DFT results

crystal, space group, system, method, remark, result
ordered In0.25Ga0.75N, "P-4m2, no. 115", +1.2% isotropic strain within the (001) plane, GFN1-xTB (tight binding), -, lowest Γ-point phonon frequency excluding acoustic modes (imaginary reported as negative) 79.64 cm-1
WN2, P-6m2, -1% uniaxial strain along [1-100], PBEsol, -, lowest Γ-point phonon frequency excluding acoustic modes (imaginary reported as negative) 563.5 cm-1; one-third of the trace of the high-frequency dielectric tensor 13.63; polarization-averaged long-wavelength refractive index 3.692
Ta4VCN4, Cm, -, PET-MAD-S 1.6 (machine-learned potential), -, lowest Γ-point phonon frequency excluding acoustic modes (imaginary reported as negative) 148.2 cm-1
lanthanum oxyselenide, "P-3m1, no. 164", -, PBEsol, -, lowest Γ-point phonon frequency excluding acoustic modes (imaginary reported as negative) 104.6 cm-1; one-third of the trace of the high-frequency dielectric tensor 5.740; polarization-averaged long-wavelength refractive index 2.396; signed birefringence (nε − nω) 0.020
hcp rhenium, -, uniaxial strain ∥ [1-100]: +1.6%, PBEsol, -, lowest Γ-point phonon frequency excluding acoustic modes (imaginary reported as negative) 86.64 cm-1
NbW2MoS8, "P3m1, no. 156", -, GFN1-xTB (tight binding), -, lowest Γ-point phonon frequency excluding acoustic modes (imaginary reported as negative) 10.62 cm-1
ordered Hf0.25Zr0.25Ti0.5N, "Pmmm, no. 47", -, PBEsol, -, lowest Γ-point phonon frequency excluding acoustic modes (imaginary reported as negative) 119.1 cm-1
WTi3O8, "C2/m, no. 12", -, PET-OMat-S (machine-learned potential), -, lowest Γ-point phonon frequency excluding acoustic modes (imaginary reported as negative) -134.9 cm-1
rhombohedral graphite (carbon), "R-3m, no. 166", -2% isotropic strain within the (0001) plane, LDA, -, lowest Γ-point phonon frequency excluding acoustic modes (imaginary reported as negative) 870.8 cm-1
Sn2GeSeTe2, P3m1, -, PET-OMat-S (machine-learned potential), -, lowest Γ-point phonon frequency excluding acoustic modes (imaginary reported as negative) 43.39 cm-1
bismuth oxyselenide, "I4/mmm, no. 139", -, PBEsol, -, lowest Γ-point phonon frequency excluding acoustic modes (imaginary reported as negative) 55.22 cm-1
NbW2TiO8, Cmmm, -, PET-OMat-S (machine-learned potential), doubtful: it relaxed to a cell whose proportions differ from the given one's by over 8%, lowest Γ-point phonon frequency excluding acoustic modes (imaginary reported as negative) -221.3 cm-1